compound, case, method, remark, longitudinal sound speed along c at open circuit [km/s]
"Zn0.67Mg0.33O:S (wurtzite, 8.33% of anion sites substituted)", "stress-free, one quasi-random Zn32Mg16O44S4 cell", r2SCAN meta-GGA, not checked against measurements, 6.79
wurtzite AlN with Sr on 25% of the cation sites and Ge on 25% of the cation sites, "stress-free, one quasi-random Al24Sr12Ge12N48 cell", r²SCAN+rVV10, -, 7.60
"sodium- and scandium-codoped wurtzite ZnO, with 8.33% and 8.33% of cation sites occupied, respectively", "stress-free, one quasi-random Zn40Na4Sc4O48 cell", DFT (PBEsol), not checked against measurements, 5.92
wurtzite GaN with Zn on 12.5% of the cation sites and Ge on 12.5% of the cation sites, "stress-free, one quasi-random Ga36Zn6Ge6N48 cell", r²SCAN+rVV10, not checked against measurements, 7.97
"calcium- and germanium-codoped wurtzite GaN, with 12.5% and 12.5% of cation sites occupied, respectively", "stress-free, one quasi-random Ga36Ca6Ge6N48 cell", r²SCAN+rVV10, not checked against measurements, 7.53